{"compound": "gallium zinc oxide (amorphous, 1 Ga per 1 Zn)", "system": "O atom (bonded to 2 Ga and 2 Zn at 1.92 to 2.21 Å), defect-free quenched configuration #1", "method": "LAK on r2SCAN geometries", "remark": "such values missed their lab check; a learned potential made the glass", "¹⁷O quadrupole coupling C_Q (eQV_zz/h) [MHz]": -2.57}
{"compound": "MoSi₂", "space_group": "I4/mmm, #139", "system": "free-standing (001) nanofilm (thickness 3.13 nm), 24-atomic-layer slab, Si-terminated on both sides, unrelaxed spacing of 1.29 Å to the subsurface Mo layer", "method": "r²SCAN", "geometry-optimised interlayer separation (layers 1 and 2 from the top) [Å]": 1.222, "geometry-optimised interlayer separation (layers 2 and 3 from the top) [Å]": 1.274, "geometry-optimised interlayer separation (layers 3 and 4 from the top) [Å]": 1.298}
{"compound": "coherently strained Rh on Ni(100)", "method": "RPBE", "remark": "the same calculation in r2SCAN+rVV10 missed its lab check on wetting; the program warned about an electronic state", "layer 1 addition energy per atom, relative to the equilibrium bulk metal (negative: wets) [eV]": 0.20, "ΔE_f (ML 2) per atom vs. unstrained bulk metal [eV]": 0.36, "change in surface free energy from the first ML at 0 K, with the metal chemical potential set to the bulk metal [J/m^2]": 0.50, "per-atom atomization energy of the first adsorbed monolayer, to free atoms and the bare substrate [eV]": 4.79, "energy per film atom to move the first monolayer from on top of the substrate to just below its top layer [eV]": 0.09}
{"compound": "Si(110), with one H on each top Si atom, after adsorbing 2.4 HCl per nm²", "system": "removal of one surface atom as SiHCl2(g), 1.25 nm² cell", "method": "HSE06//r2SCAN+rVV10", "remark": "not checked against measurements; a rebuilt layer, which a real surface needn't reach; an upper bound", "lowest-energy removal cost among the sites examined, any ligands taken off the surface [eV]": 3.03}
{"compound": "H/Si₀.₅Ge₀.₅(100)-(2×1) with two H per dimer, one on each atom", "system": "surface Ge atom (bonded to H, Si and Ge, and to Si of the adsorbate; 0.1 Å above the adsorbate-free surface's top heavy atom) beside reacted SiCl2 (inserted into a surface Ge-Si bond), at a coverage of 0.82/nm²", "method": "r2SCAN+rVV10", "remark": "one random arrangement of the alloy; other products may be lower", "bond distance R(Ge–H) [Å]": 1.54, "bond distance R(Ge–Si) [Å]": 2.40, "Ge–Ge bond length [Å]": 2.44, "Ge–Si bond length to the adsorbate [Å]": 2.37}
{"compound": "CH₃C(CH₃)OH/Rh(111) adsorption system", "method": "optB88-vdW//rev-vdW-DF2", "remark": "the same calculation in rev-vdW-DF2 missed its lab check", "formation energy referenced to gas-phase CH₄, H₂O and H₂ [eV]": 1.66}
{"compound": "bare W(110)", "system": "WOCl4 adsorbed on a full inhibitor layer of butanethiol (bound by BuSH → C4H9* + S* + ½ H2; 2.7 per nm²), less one molecule per cell,, 1.48 nm² cell", "method": "rev-vdW-DF2//r2SCAN+rVV10", "remark": "not checked against measurements", "adsorption energy of the intact molecule, negative when bound [eV]": -3.56}
{"compound": "amorphous TiO₂ film surface with an areal OH density of 4.1/nm²", "system": "HfCl4 adsorbed on a full inhibitor layer of pyridine (bound by pyridine + H* → C5H6N*; 1.4 per nm²), cell footprint 1.46 nm²", "method": "optB88-vdW//r2SCAN+rVV10", "remark": "not checked against measurements; includes a rearrangement of the surface; one patch of a glass that a learned potential made; the reference layer relaxed to a lower form", "adsorption energy of the intact molecule, negative when bound [eV]": -1.62}
{"compound": "first transition state in the aqueous cleavage of the Ge-O bond of Ge(OH)3-OSiH3 (a cluster model of SiGe's oxide) by HF2⁻ with NH4⁺", "system": "3 further explicit waters, etchant at 1 mol/L, its parts already together, associative path; at this point: Ge-F forms", "method": "B3LYP-D4/C-PCM", "germanium–oxygen separation along the bond to the leaving group [Å]": 1.794, "magnitude of the imaginary vibrational frequency [cm-1]": 92, "length of the partially formed Ge-F bond [Å]": 2.478, "forming bond–leaving group bond angle [degrees]": 172}
{"compound": "O-vacancy center near the dielectric/semiconductor interface of HfO₂/SiO₂/s-Si₀.₅Ge₀.₅(001) (strained to Si)", "system": "2.2 Å into the amorphous SiO2 from interface 1, the upper (001) face of Si0.5Ge0.5 against SiO2, at a site bonded to 2 Si, Fermi level at the VBM of Si0.5Ge0.5, against O2 molecules", "method": "r²SCAN", "remark": "one site in one model; not checked against measurements", "formation energy (q = 0) [eV]": 5.56}
{"compound": "methylated a-SiO₂ slab modeling SiOCH, bearing 2.8 Si-CH₃ groups and 1.4 OH groups per nm²", "system": "RuO4 adsorbed on a full inhibitor layer of butyl(dimethylamino)dimethylsilane (bound by SiMe2(nBu)(NMe2) + H* → SiC6H15* + C2H7N; 0.7 per nm²), 1.45 nm² surface unit cell, gas-phase pressure of 10 Pa", "method": "transition-state theory on HSE06-D3(BJ)//r2SCAN+rVV10", "remark": "not checked against measurements; one patch of a glass that a learned potential made; the slab may have a lower form; with estimated vibrations", "log10 of the equilibrium site occupancy (fraction of sites) by the intact molecule at 250 °C, neglecting reactions": -7.3}
{"compound": "an isolated pair of neutral Sc and Hg atoms", "system": "lowest electronic state found, head-on collision, by centre-of-mass energy", "method": "scalar-relativistic CCSD(T)", "remark": "not checked against measurements", "minimum approach distance at an energy of 1 eV [Å]": 2.415, "minimum approach distance at an energy of 3 eV [Å]": 2.122, "minimum approach distance at an energy of 10 eV [Å]": 1.768, "minimum approach distance at an energy of 30 eV [Å]": 1.450, "minimum approach distance at an energy of 100 eV [Å]": 1.132}
{"compound": "gas-phase reaction InBr3(OH2) → InBr3 + H2O", "method": "CCSD(T)//PBE0-D3(BJ)", "bond dissociation enthalpy (BDE) at 298 K [kJ mol⁻¹]": 70.0}
{"compound": "ordered Hf₀.₅Zr₀.₅O₂", "space_group": "Pc, #7", "system": "vacancy on the O sublattice next to the H interstitial, polar orthorhombic phase, Hf and Zr in alternate (001) planes, charge -2, spin 1/2, on the O site with 1 Hf and 2 Zr at a mean 2.11 Å, about C1 symmetry, nucleus: O with 2 Hf at 2.02 to 2.08 Å and 1 Zr at 2.15 Å, 3.24 Å from the atom with the most spin", "method": "HSE06", "isotropic part of the ¹⁷O hyperfine tensor [MHz]": -9.31, "electron–nuclear dipolar coupling constant T for ¹⁷O (A∥ = A_iso + 2T) [MHz]": -4.79, "oxygen-17 quadrupole coupling constant (QCC) [MHz]": 1.89, "asymmetry of the EFG tensor": 0.23, "spin density integrated over the atom's Voronoi cell [electrons]": 0.050, "integrated s spin density inside the atomic PAW sphere [electrons]": 0.001}
{"compound": "Mo_i in a-SiCN:H ([H] = 39 at.%)", "system": "total charge +1, sample mean over the set of cells", "method": "DD-PBE0 on r2SCAN geometries", "remark": "not checked against measurements; the glass is a bond-switching model; an electronic state is unsure; a saddle is unconfirmed; a lower path may be missing", "migration barrier over 10 Å from the lowest-energy site [eV]": 2.81}
{"compound": "monoclinic Ga₂O₃", "system": "vacancy on the O sublattice next to the H interstitial, 3-coordinate O site, mean O–Ga bond length 1.91 Å, spin-only moments 0 μB (charge +3) and 1 μB (charge +2), charge +3 in a higher-lying local minimum", "method": "r²SCAN", "remark": "it has rearranged away from the named sites; one charge is never the lowest (negative U); the pair isn't bound at some charges; such values missed their lab check", "lattice relaxation energy in charge state +3, starting from the relaxed structure of charge state +2 [eV]": 1.61}
{"compound": "SnCl₄ on fluorinated α-Al₂O₃(0001) with 15.3 bridging F/nm²", "system": "adsorbed as the whole molecule, 0.73 per square nanometre", "method": "r2SCAN+rVV10", "minimum nonbonded Cl(ads)···F(surf) distance [Å]": 3.18, "maximum adsorption-induced Sn–Cl bond length change [Å]": 0.001}
{"compound": "gas-phase reaction TeH(NMe2) → TeH + NMe2", "method": "ωB97M-V//PBE0-D3(BJ)", "remark": "not checked against measurements; spin-orbit coupling is treated only roughly", "bond dissociation enthalpy (BDE) at 298 K [kJ mol⁻¹]": 161.5, "ΔG_r at 298 K and 1 bar [kJ mol⁻¹]": 113, "ΔG_r at 500 K and 1 bar [kJ mol⁻¹]": 82, "ΔG_r at 700 K and 1 bar [kJ mol⁻¹]": 51}
{"compound": "a-InGaZnO (In:Ga:Zn = 4:1:1)", "system": "In atom (neighbours O at 2.06, 2.11, 2.13, 2.23 and 2.25 Å; nearest metal In at 3.11 Å; 4.75 Å from the defect) at an O vacancy (charge +1; the missing O was bonded to 2 In and 1 Ga; nearest metals In at 1.5 Å, Ga at 2.6 Å, In at 2.7 Å, Zn at 3.2 Å and In at 4.7 Å)", "method": "LAK on r2SCAN geometries", "remark": "a learned potential made the glass; this form is never the stable one in HSE06", "local s spin magnetization inside the PAW sphere [electrons]": 0.001, "α minus β p-electron population in the atom's PAW sphere [electrons]": 0.001, "local d spin magnetization in the PAW sphere [electrons]": 0.001}
{"compound": "model 4 of SiO₂ on polar 4H-SiC surfaces", "system": "C atom (bonded to 1 C at 1.64 Å and 3 Si at 1.91 to 1.93 Å; 1.3 Å into the 4H-SiC from the interface at the Si face (0001) of 4H-SiC) in a stack", "method": "PBEsol ΔSCF on HSE06 geometries", "remark": "atoms' shifts narrowly missed their lab check; one small model of the interface", "C 1s binding energy shift relative to the average inside the 4H-SiC [eV]": 0.69, "initial-state component of the C 1s BE shift (vs. mean BE inside the 4H-SiC) [eV]": 0.59, "final-state term of ΔE_B(C 1s) relative to the mean line inside the 4H-SiC layer [eV]": 0.10}
{"compound": "Er-substituted m-phase ZrO₂ (P21/c) with an Er cation fraction of 6.25% and a compensating O-vacancy fraction of 1.56%", "system": "coherent with the (111) plane of the polar phase at +2% biaxial strain, in its own most stable orientation, one SQS supercell (Zr₃₀Er₂O₆₃)", "method": "r2SCAN+rVV10", "density ρ [g/cm³]": 6.172, "effective frequency of the polar phonons [cm-1]": 337}
{"compound": "gas-phase ion-pair dissociation e⁻ + TeHI → TeH⁺ + I⁻ + e⁻", "method": "r2SCAN-D4//ωB97X-D3(BJ)", "remark": "not checked against measurements", "thermochemical threshold E_th(0 K) [eV]": 7.63}
{"compound": "bare β-Si3N4(0001)", "system": "surface N atom (bonded to 2 Si, and to Zr of the adsorbate; 0.3 Å below the adsorbate-free surface's top heavy atom; one of 3 alike) beside intact adsorbed ZrCl4, coverage 0.67 per nm²", "method": "r2SCAN+rVV10", "remark": "the surface is metastable, as it has a lower form", "smallest bond length d(N–Si) [Å]": 1.69, "longest N-Si bond distance [Å]": 1.75, "N–Zr bond length to the adsorbate [Å]": 2.25}
{"compound": "Si_Hf–V_O complex at the 180° (010) domain wall in orthorhombic Pca2_1 HfO₂", "system": "wall propagation by O passage through the cation plane, tetragonal mode flipped with zero polar-layer shift (local Pbca stacking), total defect charge 0, sites (0, 0, 0) and (0.25, -0.25, 0.25) of the nonpolar prototype cell, 3-fold O site, areal pair density 1/(53 Å²)", "method": "HSE06 on r2SCAN+rVV10 geometries", "remark": "not checked against measurements", "ΔE‡ of the domain-wall step through the defect, easier direction [eV]": 0.461, "energy barrier for the DW to step through the point defect, hard direction of motion [eV]": 0.972, "overall energy barrier for the domain wall to pass the defect, easier direction [eV]": 1.803, "overall migration barrier of the domain wall past the defect in the harder direction [eV]": 1.803, "domain-wall motion barrier without the defect, for the same wall area [eV]": 0.930}
{"compound": "clean GaN(101̄0)", "system": "surface Ga atom (bonded to 3 N, and to C of the adsorbate; 0.2 Å above the adsorbate-free surface's top heavy atom) beside reacted InMe3 (split into CH3In (on Ga and N), CH3 (on N) and CH3 (on Ga)), at a coverage of 1.01/nm²", "method": "HSE06 ΔSCF on r2SCAN+rVV10 geometries", "remark": "its lab check passed, but had no case like this; other products may be lower", "Ga 2p3/2 chemical shift referenced to the substrate's own Ga 2p3/2 line [eV]": -0.55}
{"compound": "Lu-doped rocksalt AlN with 25% of the cation sites substituted", "system": "zero stress, one Al₃₆Lu₁₂N₄₈ special quasirandom structure (SQS)", "method": "GGA-PBEsol", "remark": "the same calculation in r2SCAN+rVV10 missed its lab check", "ΔE relative to wurtzite [meV per formula unit]": 207.5}
{"compound": "gaseous AgI", "method": "PBE0-D3(BJ)", "electric dipole moment [D]": 5.06, "HOMO level [eV]": -6.82, "theoretical HOMO–LUMO gap [eV]": 3.76, "zero-point vibrational correction [kJ mol⁻¹]": 1.2, "standard entropy S° at 298 K [J/(mol K)]": 264, "harmonic wavenumber of the most intense infrared absorption [cm-1]": 201}
{"compound": "gallium zinc oxide (amorphous, 5 Ga per 1 Zn)", "system": "O atom (bonded to 3 Ga at 1.82 to 1.97 Å), defect-free quenched configuration #2", "method": "HSE06 on r2SCAN geometries", "remark": "such values missed their lab check; a learned potential made the glass", "¹⁷O quadrupole coupling C_Q (eQV_zz/h) [MHz]": 5.07}
{"compound": "reaction TaHCl₃(g) + e⁻ → TaCl₃⁻(g) + H(g)", "method": "CCSD(T)//ωB97X-D3(BJ)", "remark": "not checked against measurements; a ground state's spin is unsure", "thermochemical threshold E_th(0 K) [eV]": 1.49}
{"compound": "gas-phase electron-impact dissociative ionization e + Ru(C₂H₄)(CO)₂ → Ru(C₂H₄)(CO)⁺ + CO + 2e", "method": "PBE0-D3(BJ)//ωB97X-D3(BJ)", "remark": "not checked against measurements", "thermochemical threshold E_th(0 K) [eV]": 8.95}
{"compound": "sinoite (N₂OSi₂)", "system": "H interstitial, charge 0, spin 1/2, about Cs symmetry, nucleus: O with 2 Si at 1.62 Å, 2.44 Å from the atom with the most spin", "method": "PBEsol on HSE06 geometries", "remark": "this charge is never the stable one", "isotropic part of the ¹⁷O hyperfine tensor [MHz]": -15.8, "electron–nuclear dipolar coupling constant T for ¹⁷O (A∥ = A_iso + 2T) [MHz]": -3.75, "oxygen-17 quadrupole coupling constant (QCC) [MHz]": -5.07, "spin density integrated over the atom's Voronoi cell [electrons]": 0.023}
{"compound": "gas-phase dissociation AlH2(OMe) → AlH(OMe) + H", "method": "CCSD(T)//ωB97X-D3(BJ)", "remark": "not checked against measurements", "BDE(0 K) [eV]": 3.60}